{"formula": "Ca2BC2N2(CN)", "sg": "Cm", "xc": "r²SCAN+rVV10", "volume [Å³ per atom]": 14.6}
{"formula": "CdCrO3(SO4)", "sg": "P-1", "xc": "DFT (r2SCAN)", "shear modulus [GPa]": 10.8, "Young's modulus [GPa]": 24.5}
{"formula": "LiInSe2", "sg": "Pmc2_1", "case": "NSP calculation", "xc": "DFT (r2SCAN)", "calculated band gap [eV]": 1.81, "measured": "LiInSe2 (Pna21): band gap 2.85 eV"}
{"formula": "CsTi2Te3", "sg": "Cmcm", "xc": "DFT (r2SCAN)", "calculated band gap [eV]": 0.56}
{"formula": "YbScIr4", "sg": "F-43m", "xc": "DFT (r2SCAN)", "magnetic moment [μB per atom]": 0.05}
{"formula": "LiMgPdSn-type TiFeCoAl", "xc": "DFT (r2SCAN)", "formation energy [eV per atom]": -0.47}
{"formula": "La2SnS5", "sg": "Pbam", "xc": "hybrid DFT (HSE06)", "calculated least direct gap [eV]": 0.75}
{"formula": "ScTaN2", "sg": "P6_3/mmc", "xc": "DFT (r2SCAN)", "density [g/cm³]": 9.52, "cohesive energy [eV/atom]": 6.98, "states at Fermi level [per eV per atom]": 0.021}
{"formula": "KLiSi2O5", "sg": "Cm", "xc": "hybrid DFT (HSE06)", "calculated least direct gap [eV]": 6.03}
{"formula": "KRuO3", "sg": "R-3", "xc": "DFT (r2SCAN)", "magnetic moment [μB per atom]": 0.60}
{"formula": "NiRe2O6", "sg": "P2_1/c", "xc": "DFT (r2SCAN)", "formation energy [eV per atom]": -1.58}
{"formula": "CuCrF6", "sg": "P2/c", "xc": "PBE+U", "magnetic moment [μB per atom]": 0.00}